Calculated properties

Ca₂Lu₂O₅ (P4/mmm) | SOGGA | electron effective mass m* 0.37 m₀
Ar (Fm-3m), at 4.5 GPa | DFT-LDA | electron effective mass m* 0.47 m₀ [measured: Ar (solid, Fm-3m) at ambient pressure: electron mass 0.5 m_e (from Wannier series of Xe impurity, impurity exciton spectra)]
Sr2Bi2O7 (Imma) | DFT (PBEsol) | electron effective mass m* 0.25 m₀
CH3N3O2Se (P-1) | rVV10 | electron effective mass m* 2.69 m₀
KCdCO3F (P-6m2) | GLLB-SC | electron effective mass m* 0.49 m₀
beta-KrF₂, external pressure of 4 GPa | MGGAC | electron effective mass m* 1.04 m₀
Cs2InCl5 (P4/mmm) | hybrid DFT (HSE06) | electron effective mass m* 0.62 m₀
ordered Mg₀.₂₅Cd₀.₇₅Se₀.₂₅Te₀.₇₅ (P3m1) | DFT (r2SCAN) | electron effective mass m* 0.14 m₀
ordered Cd₀.₁₂₅Hg₀.₃₇₅Mg₀.₅S₀.₂₅Se₀.₇₅ (Cm), uniaxial strain ε = +1% along [010] | PBEsol+D3(BJ) | electron effective mass m* 0.08 m₀
Al₆Se₅S (P3m1), (0001) plane strained biaxially by +3%, remaining dimensions unchanged | HSE06+D3 | electron effective mass m* 0.49 m₀
beta-PbO (Pbcm), external pressure of 0.5 GPa | HSE06+D3 | electron effective mass m* 0.35 m₀
Ca₃PbSn₂O₉ (P3̄m1) | DFT (PBEsol) | electron effective mass m* 0.16 m₀
LiNbRuSi (F4̄3m) | hybrid DFT (HSE06) | electron effective mass m* 0.32 m₀
InNbF₈ (Amm2) | rev-vdW-DF2 | electron effective mass m* 0.65 m₀
BaMg₂Si₂O₇ (C2/c), under uniaxial strain of +2% in the [100] direction, other dimensions fixed | DFT (PBEsol) | electron effective mass m* 0.42 m₀
RbInS₂ (R3̄m) | DFT (PBEsol) | electron effective mass m* 0.20 m₀
BiMoN₃ (Ama2) | DFT (PBEsol) | electron effective mass m* 0.39 m₀
RbMgNaTe₂ (I4̄m2) | TM | electron effective mass m* 0.22 m₀
Mg₆S₅Te (R3) | WC | electron effective mass m* 0.23 m₀
LaAuO₂ (Pnnm), +1% (010) biaxial strain | DFT (PBEsol) | electron effective mass m* 0.40 m₀
montroydite (HgO) (Pnma), -2.4% uniaxial strain along [010] | r2SCAN+D4 | electron effective mass m* 1.34 m₀
C₂H₇N₃S₂ (P1̄) | r2SCAN+rVV10 | electron effective mass m* 1.58 m₀
Be₃Zn₄S₅Se₂ (R3m) | DFT (r2SCAN) | electron effective mass m* 0.27 m₀
Cs₂InBiI₆ (R3), [11̄00], [0001] shear strain component = +1.5% | optB88-vdW (remark: doubtful: the cells may differ in a second way, such as a distortion that only some of them made, so their differences needn't come from the stated change) | electron effective mass m* 0.11 m₀